According to harmonic transition-state theory on RPBE//rev-vdW-DF2, CH3CH2I* dissociation to CH2CH2I* + H* on F/Mo(110) with 10.7 F atoms/nm² (1.12 nm² cell) (remark: the layer has a lower arrangement that the search missed; the barrier may be too high, as the path starts above the reactants' lowest state; the layer rearranges into a higher form than its reference, and a lower one may exist) has a log10 of the forward rate constant in s⁻¹ (200 °C) of -0.8, a log10 of the forward rate constant in s⁻¹ (300 °C) of 1.4 and a log10 of the forward rate constant in s⁻¹ (400 °C) of 3.0. According to HISS, a Ga vacancy adjacent to a Mg-on-Ga substitution in β-Ga2O3 (on the Ga site with 4 O neighbours at a mean 1.84 Å and the Ga site with 6 O neighbours at a mean 2.00 Å, net spin 1 μB at charge +1 and 2 μB at charge 0, in a metastable form at charge +1 and 0) (remark: the same atoms are lower as another defect; may be a broken-symmetry spin state; one charge is never the lowest (negative U); the pair isn't bound at some charges; such values missed their lab check) has a relaxation energy (charge +1, from the geometry of charge 0) of 1.37 eV, a Huang Rhys factor (charge +1, from the geometry of charge 0) of 33, an effective phonon energy (charge +1, along the +1/0 configuration coordinate) of 37 meV, a relaxation energy (charge 0, from the geometry of charge +1) of 1.39 eV, a Huang Rhys factor (charge 0, from the geometry of charge +1) of 31 and an effective phonon energy (charge 0, along the +1/0 configuration coordinate) of 40 meV. According to optB88-vdW on rev-vdW-DF2 geometries, an ordered monolayer of the sulfonic acid C6H6O3S (R-SO3H → RSO3* + H*, R = phenyl, H* on a surface anion) on bare tetragonal SrTiO3(001), SrO-ended (2.2 molecules per nm², 2 per cell) (remark: this kind of calculation missed its lab check; such changes were mostly too negative) has a change in work function on coating (the step in the vacuum level, with no band bending) of 1.52 eV. According to DFT (PBEsol), a P interstitial in corundum (Al2O3) (charge -1) has a distance from P to O (the nearest O) of 1.65 Å, a stretching force constant between P and O (the nearest O) of 25.7 eV/Å², a distance from P to Al (the nearest Al) of 2.10 Å, a stretching force constant between P and Al (the nearest Al) of 20.2 eV/Å², a distance from P to Al (the 2nd nearest Al) of 2.21 Å and a stretching force constant between P and Al (the 2nd nearest Al) of 10.3 eV/Å². At the r2SCAN ΔSCF on r2SCAN+rVV10 geometries level, a C atom (bonded to 2 H, O and C; one of 3 alike) of intact adsorbed (3-aminopropyl)triethoxysilane on dried amorphous SiO2, with strained, exposed Si and 1.4 free OH per nm² (coverage 0.69 per nm²) (remark: its lab check passed, but had no case like this; one small patch, and a learned potential made the glass; the surface is metastable, as it has a lower form) shows a core-level C 1s binding energy (from the vacuum level of the adsorbate-free surface, calibrated to one measured line) of 292.63 eV. At the RPBE//rev-vdW-DF2 level, the reaction AlH3(N(CH3)3)* → AlH3* + N(CH3)3* on Al-terminated γ-TiAl(110) precovered with 7.3 Br per nm² (1.37 nm² cell) (remark: the surface itself rearranges; the layer rearranges into a lower form than its reference; an adsorbed state may be short-lived; it may split as it lands; the layer has a lower arrangement that the search missed; the barrier may be too high, as the path starts above the reactants' lowest state; the saddle has no imaginary mode on a rigid slab; counts from the reactant's rearranged layer; the top may be too high, as its layer is in a higher form than the reactant's; may include a further rebuilding of the surface) shows an activation barrier from the adsorbed reactant of 1.05 eV. According to optB88-vdW//rev-vdW-DF2, the reaction ZrHI3* → ZrI3* + H* on Al-terminated D023-ZrAl3(110) (remark: the same calculation in rev-vdW-DF2 missed its lab check) has an activation barrier from the adsorbed reactant of 0.55 eV. At the G0W0@ωB97X-D3(BJ)//ωB97X-D3(BJ) level, gaseous Ga(NMe3) (name: (trimethylamine)gallium) (remark: not checked against measurements) shows a binding energy of occupied level 7 (counted from the highest, with levels of like energy grouped) of 13.9 eV, a binding energy of occupied level 8 (counted from the highest, with levels of like energy grouped) of 14.7 eV, a binding energy of occupied level 9 (counted from the highest, with levels of like energy grouped) of 16.6 eV, a binding energy of occupied level 10 (counted from the highest, with levels of like energy grouped) of 17.0 eV, a binding energy of occupied level 11 (counted from the highest, with levels of like energy grouped) of 20.4 eV and a binding energy of occupied level 12 (counted from the highest, with levels of like energy grouped) of 23.6 eV.